DFT results

Nb3Te(100) contact on TiO2(112) [I41/amd] by r2SCAN+rVV10 with HSE06 band edges (remark: this method failed a lab check: a barrier's change between two metals on one substrate) => Schottky barrier height for electrons 0.191 eV, Schottky barrier height for holes 3.40 eV
P-6m2 MoP(10-11) on P-3m1 MgCl2(0001) by r2SCAN+rVV10 with HSE06 band edges (remark: this method failed a lab check: a barrier's change between two metals on one substrate) => Schottky barrier height for electrons 1.35 eV, Schottky barrier height for holes 5.65 eV
1L PtTe2 in contact with Cu(100) by r2SCAN+rVV10 with HSE06 band edges (remark: this method failed a lab check: a barrier's change between two contacts, against spectra) => Schottky barrier height for electrons 0.847 eV, Schottky barrier height for holes -0.196 eV
NbSi2 on InGaAs2(110) by r2SCAN with HSE06 band edges (remark: this method failed a lab check: a barrier's change between two contacts on one III–V crystal; this method failed a lab check: a barrier's change between two nitrides or other such compounds on Si or Ge) => Schottky barrier height for electrons -0.0309 eV, Schottky barrier height for holes 0.550 eV
R-3m SrSn2As2(0001) on R-3m BaGeF6(11-20) by r2SCAN+rVV10 with HSE06 band edges (remark: this method failed a lab check: a barrier's change between two metals on one substrate) => Schottky barrier height for electrons 1.55 eV, Schottky barrier height for holes 7.01 eV
NiSi/AlGaSb2(110) by r2SCAN with HSE06 band edges (remark: this method failed a lab check: a barrier's change between two contacts on one III–V crystal; this method failed a lab check: a barrier's change between two nitrides or other such compounds on Si or Ge) => Schottky barrier height for electrons 0.403 eV, Schottky barrier height for holes 0.445 eV
PtSb(10-10) contact on KH(100) by r2SCAN+rVV10 with HSE06 band edges (remark: this method failed a lab check: a barrier's change between two metals on one substrate) => Schottky barrier height for electrons 2.85 eV, Schottky barrier height for holes 1.65 eV
RuO2(110) contact on SrO2(001) by r2SCAN+rVV10 with HSE06 band edges (remark: this method failed a lab check: a barrier's change between two metals on one substrate) => Schottky barrier height for electrons 3.34 eV, Schottky barrier height for holes 1.36 eV
Al(100) contact on RbCl(100) by r2SCAN+rVV10 with HSE06 band edges (remark: this method failed a lab check: a barrier's change between two metals on one substrate) => Schottky barrier height for electrons 2.60 eV, Schottky barrier height for holes 3.69 eV
Ag(110) contact on PbF2(110) by r2SCAN+rVV10 with HSE06 band edges (remark: this method failed a lab check: a barrier's change between two metals on one substrate) => Schottky barrier height for electrons 1.59 eV, Schottky barrier height for holes 3.83 eV
1L WS2 in contact with Al(100) by r2SCAN+rVV10 with HSE06 band edges (remark: this method failed a lab check: a barrier's change between two contacts, against spectra) => Schottky barrier height for electrons 0.643 eV, Schottky barrier height for holes 1.42 eV
Ag2F(10-10) contact on MgBr2(0001), lattice match 2 by r2SCAN+rVV10 with HSE06 band edges (remark: this method failed a lab check: a barrier's change between two metals on one substrate) => Schottky barrier height for electrons 1.98 eV, Schottky barrier height for holes 3.48 eV
Pd(110) contact on TiS3(001) by r2SCAN+rVV10 with HSE06 band edges (remark: this method failed a lab check: a barrier's change between two metals on one substrate) => Schottky barrier height for electrons 0.309 eV, Schottky barrier height for holes 0.777 eV
MoP2(010) contact on AlN(10-10) by r2SCAN+rVV10 with HSE06 band edges (remark: this method failed a lab check: a barrier's change between two metals on one substrate) => Schottky barrier height for electrons 1.69 eV, Schottky barrier height for holes 3.96 eV
Cu2SnTe3(101) contact on tetragonal ZrO2(101) by r2SCAN+rVV10 with HSE06 band edges (remark: this method failed a lab check: a barrier's change between two metals on one substrate) => Schottky barrier height for electrons 1.57 eV, Schottky barrier height for holes 4.12 eV
In(110) contact on CaH2(100) by r2SCAN+rVV10 with HSE06 band edges (remark: this method failed a lab check: a barrier's change between two metals on one substrate) => Schottky barrier height for electrons 1.76 eV, Schottky barrier height for holes 2.37 eV
In(110) contact on InSe(0001) [P63/mmc] by r2SCAN+rVV10 with HSE06 band edges (remark: this method failed a lab check: a barrier's change between two metals on one substrate) => Schottky barrier height for electrons -0.142 eV, Schottky barrier height for holes 1.26 eV
Tb/CdSe(10-10) by r2SCAN with HSE06 band edges (remark: this method failed a lab check: a barrier's change between two contacts on one III–V crystal; this method failed a lab check: a barrier's change between two nitrides or other such compounds on Si or Ge; 4f levels left out) => Schottky barrier height for electrons -0.317 eV, Schottky barrier height for holes 1.73 eV
Ru(0001) contact on K2O(111) by r2SCAN+rVV10 with HSE06 band edges (remark: this method failed a lab check: a barrier's change between two metals on one substrate) => Schottky barrier height for electrons 2.59 eV, Schottky barrier height for holes 0.623 eV
P-3m1 PtSe2(0001) on Ia-3 Sc2O3(110) by r2SCAN+rVV10 with HSE06 band edges (remark: this method failed a lab check: a barrier's change between two metals on one substrate) => Schottky barrier height for electrons 3.62 eV, Schottky barrier height for holes 2.07 eV
Al(111) contact on Ca3VN3(010) by r2SCAN+rVV10 with HSE06 band edges (remark: this method failed a lab check: a barrier's change between two metals on one substrate) => Schottky barrier height for electrons 0.559 eV, Schottky barrier height for holes 1.35 eV
NbC(100) contact on cubic GaN(100) by r2SCAN+rVV10 with HSE06 band edges (remark: this method failed a lab check: a barrier's change between two metals on one substrate) => Schottky barrier height for electrons 1.70 eV, Schottky barrier height for holes 1.31 eV
Mo3Te4(10-11) contact on rhombohedral Al2O3(01-12) by r2SCAN+rVV10 with HSE06 band edges (remark: this method failed a lab check: a barrier's change between two metals on one substrate) => Schottky barrier height for electrons 4.75 eV, Schottky barrier height for holes 3.44 eV
ZrO2(001) (tetragonal zirconia type)/Cr(110) interface by r2SCAN+rVV10 with HSE06 band edges => Schottky barrier height for electrons 1.17 eV